Calculated properties

When the point defect Ag_Te in paratellurite (TeO₂) is calculated with r²SCAN, the nearest-neighbour distance d_NN of Ag (neighbour: O), charge -3 is 2.36 Å and the displacement of Ag from the lattice site in charge state -3 is 0.50 Å.
When the point defect Ag_Hf in tetragonal HfO₂ is calculated with r²SCAN, the nearest-neighbour distance d_NN of Ag (neighbour: O), charge +1 is 1.94 Å, the displacement of Ag from the lattice site in charge state +1 is 0.25 Å, the nearest-neighbour distance d_NN of Ag (neighbour: O), charge -1 is 2.01 Å, the displacement of Ag from the lattice site in charge state -1 is 0.34 Å, the nearest-neighbour distance d_NN of Ag (neighbour: O), charge -2 is 2.13 Å and the displacement of Ag from the lattice site in charge state -2 is 0.18 Å.